r²SCAN gives TlAlMo2O8 in P-3m1 (remark: has imaginary modes) a wavenumber of the highest-lying longitudinal polar phonon of 1004 cm-1. r2SCAN+rVV10 predicts that Fe(C4H4N8)(SCN)2·2H2O in P-1 has an energy above the hull (EAH) of 336 meV atom⁻¹, an E_coh per atom of 4.52 eV/atom and a density ρ of 1.95 g cm⁻³. r²SCAN gives SrCuScSe3 in Cmcm a specific heat capacity at constant volume cV (T = 298 K) of 0.331 J g⁻¹ K⁻¹. r²SCAN gives Nb2Te3O11 in P2_12_12 a ΔEf of -1.9 eV/atom. r²SCAN gives BaMn2P2 in I4/mmm (at 300 K) a κL,a of 6.8 W m⁻¹ K⁻¹, a lattice thermal conductivity along the b axis of 6.8 W m⁻¹ K⁻¹ and a c-axis lattice thermal conductivity of 3.5 W m⁻¹ K⁻¹. r²SCAN gives LuYO3 in C2 an elastic tensor component C46 of -0.4 GPa. r2SCAN+rVV10 predicts that LaAgGeTe3 in P2_1/m (at a temperature of 300 K) has an ω at 50% κph accumulation of 27 cm-1 and an ω at 90% κph accumulation of 94 cm-1. r2SCAN + SOC predicts that holes in Ag6MgF8 in R-3 (remark: The undoped crystal's own electrons and holes change the coefficient by 10 μV/K or more up to 10¹⁸ per cm³ at 600 K and up to 10²⁰ at 900 K, and the second set's often at heavier doping and lower temperature too. Those values, of which some even have their sign reversed, hang on the gap, and on giving electrons and holes the same relaxation time. r2SCAN usually makes a gap too narrow. HSE06 gives these bands a gap of 2.28 eV; The holes are so heavy that they may hop rather than move in bands, which the calculation assumes) has an absolute Seebeck coefficient S(T = 300 K) at doping level N = 1e+18 cm⁻³ of 849 μV K⁻¹, an absolute Seebeck coefficient S(T = 300 K) at doping level N = 1e+19 cm⁻³ of 651 μV K⁻¹, an absolute Seebeck coefficient S(T = 300 K) at doping level N = 1e+20 cm⁻³ of 452 μV K⁻¹ and an absolute Seebeck coefficient S(T = 300 K) at doping level N = 1e+21 cm⁻³ of 252 μV K⁻¹. r2SCAN and r2SCAN+rVV10 predicts that ZnBeTe2 in P-4m2 has a static k value of 9. r²SCAN gives BiCu3S4 in I-42m (at a temperature of 300 K) (remark: metallic, and in good metals electrons carry most of the heat; the lattice part leaves out scattering by electrons, so may be too high) a κph of 2.8 W m⁻¹ K⁻¹, an isotopically pure lattice thermal conductivity of 2.8 W m⁻¹ K⁻¹, a phonon thermal conductivity for a grain size of 100 nm of 1.8 W m⁻¹ K⁻¹, a lattice thermal diffusivity (D_lat) of 1.4 mm²/s, a constant-volume heat capacity of 1.91 MJ/(m³ K) and a heat-capacity-weighted anharmonic linewidth (% of frequency) of 2.6. r2SCAN + SOC gives free carriers (electrons) in ordered Hf0.875Ti0.125O2 in P1 (remark: The electrons are so heavy that they may hop rather than move in bands, which the calculation assumes) an absolute Seebeck coefficient S(T = 300 K) at doping level N = 1e+18 cm⁻³ of -782 μV K⁻¹, an absolute Seebeck coefficient S(T = 300 K) at doping level N = 1e+19 cm⁻³ of -583 μV K⁻¹, an absolute Seebeck coefficient S(T = 300 K) at doping level N = 1e+20 cm⁻³ of -385 μV K⁻¹ and an absolute Seebeck coefficient S(T = 300 K) at doping level N = 1e+21 cm⁻³ of -184 μV K⁻¹. r²SCAN predicts that ScZn2 in P6_3/mmc has an electron–phonon coupling constant λ of 0.46, a partial λ of the lowest three phonon branches relative to λ_tot of 12 %, a superconducting transition temperature of 0.80 K, a superconducting Tc from anisotropic theory of 0.91 K, a Tc (McMillan) of 0.89 K and an Allen-Dynes superconducting critical temperature of 0.91 K. r2SCAN + SOC gives free carriers (electrons) in 2H delafossite CuGaO2 an absolute Seebeck coefficient S(T = 900 K) at doping level N = 1e+18 cm⁻³ of -544 μV K⁻¹, an absolute Seebeck coefficient S(T = 900 K) at doping level N = 1e+19 cm⁻³ of -352 μV K⁻¹ and an absolute Seebeck coefficient S(T = 900 K) at doping level N = 1e+20 cm⁻³ of -171 μV K⁻¹. HSE06 + SOC predicts that free carriers (electrons) in Ba2OI2 in Ibam has an absolute Seebeck coefficient S(T = 900 K) at doping level N = 1e+18 cm⁻³ of -555 μV K⁻¹, an absolute Seebeck coefficient S(T = 900 K) at doping level N = 1e+19 cm⁻³ of -358 μV K⁻¹ and an absolute Seebeck coefficient S(T = 900 K) at doping level N = 1e+20 cm⁻³ of -173 μV K⁻¹. r²SCAN predicts that AgPtAsO6 in P-31c has an average phonon frequency of 379 cm-1, a Debye characteristic temperature from the first moment of the phonon spectrum of 727 K, a widest gap in the phonon density of states of 54 cm-1, a zero-point energy correction of 70.5 meV atom⁻¹ and a specific heat capacity at constant volume cV (T = 298 K) of 0.351 J g⁻¹ K⁻¹. r²SCAN gives SbPS in P1 a powder SHG coefficient of 38.5 pm/V, a largest nonlinear optical coefficient d with fundamental and second harmonic polarised in the same direction of 62.6 pm/V and a Miller's delta of 0.062 pm/V.